Computed values

Formula & Symmetry & System & Theory & Remark & Result \\
\hline
NiSi2 (nickel disilicide) & Fm-3m & interstitial gold (Au_{i}) diffusion & DFT (r2SCAN) & - & Bader charge of Au (at the transition state) -1.17 e; magnetic moment of Au (at the transition state) 0.01 μB; relaxation volume (at the transition state) 26.7 Å³; shortest Au-Si distance (at the transition state) 2.30 Å; shortest Au-Ni distance (at the transition state) 2.46 Å \\
TaN (tantalum nitride) & P-6m2 & vacancy-assisted gold migration, N-site substitutional–vacancy pair, vacancy also on the N site & DFT (r2SCAN) & - & Bader charge of Au (in the lowest state) -1.10 e; magnetic moment of Au (in the lowest state) 0 μB; relaxation volume (in the lowest state) 17.8 Å³; shortest Au-Ta distance (in the lowest state) 2.40 Å; shortest Au-N distance (in the lowest state) 2.75 Å \\
gold interstitial in amorphous Ru50Zr50 & - & initially placed in the largest voids and relaxed, averaged over sites & DFT (r2SCAN) & a learned potential made the glass & Bader charge of Au (at rest) -1.45 e; Bader volume of Au (at rest) 24.1 Å³; magnetic moment of Au (at rest) 0 μB; distance from Au to its nearest atom (at rest) 2.70 Å \\
4H-SiC & P63mc & interstitial Au, 4H polytype, charge +1, on the Si site with 4 C at 1.89 to 1.90 Å, atom: Au with 4 C at 2.05 to 2.44 Å and 1 Si at 2.27 Å, part of the defect & DFT (r2SCAN) & - & Bader charge of Au (ground state) -0.23 e \\
an extra Au atom in amorphous Ta40W35Si25 & - & relaxed from the largest voids, mean over sites & DFT (r2SCAN) & a learned potential made the glass & Bader charge of Au (at rest) -1.51 e; Bader volume of Au (at rest) 20.2 Å³; magnetic moment of Au (at rest) 0 μB; distance from Au to its nearest atom (at rest) 2.40 Å \\